compound	system	functional	remark	band velocity relative to the undoped band's (corrected for the array's band folding, conduction band, at the level that one electron per dopant would reach)	spectral weight kept by the unfolded band (conduction band, at the level that one electron per dopant would reach) [%]	share of the band on Sn (conduction band, at the level that one electron per dopant would reach) [%]	share of the band on the replaced atom before doping (conduction band, at the level that one electron per dopant would reach) [%]
cubic SiC (3C, F-43m) doped with 4.5×10²⁰ cm⁻³ Sn (0.926% of the C sites)	periodic array of neutral dopants, at the undoped r2SCAN lattice, no spin-orbit coupling	LAK on r2SCAN geometries	not checked against measurements	1.01	88	2.2	0.2